{"compound": "triclinic MgBr6", "space_group": "P-1", "method": "r2SCAN+rVV10", "hole density of states mass [m_e]": 6.2, "effective density of valence states at 300 K [per cm³]": 3.8e+20, "distance to the next valence band [eV]": 0.04}
{"compound": "tetragonal CaNi4Si4", "space_group": "I4/m", "method": "r2SCAN meta-GGA", "states at the Fermi level [per eV per atom]": 0.16}
{"compound": "monoclinic C5H5AgN2O2", "space_group": "P21/c", "method": "r2SCAN + SOC", "r2SCAN gap with the coupling [eV]": 3.82}
{"compound": "monoclinic BiTiS2", "space_group": "P2/c", "method": "HSE06 hybrid DFT", "calculated band gap [eV]": 0.00}
{"compound": "orthorhombic Pd8CuSi2", "space_group": "Immm", "method": "r2SCAN meta-GGA", "states at the Fermi level [per eV per atom]": 0.37}
{"compound": "tetragonal Ba2MgPd4Bi3", "space_group": "P-4m2", "method": "r2SCAN+rVV10", "quadrupole coupling size (Mg) [MHz]": 6.05, "highest NQR line (Mg) [MHz]": 1.81}
{"compound": "glaserite-type Cs1.5Na0.5MoO4", "method": "r2SCAN meta-GGA", "bulk modulus [GPa]": 27}
{"compound": "monoclinic Gd2Mo3O12", "space_group": "C2/c", "method": "r2SCAN meta-GGA", "magnetic moment [μB per atom]": 0.82}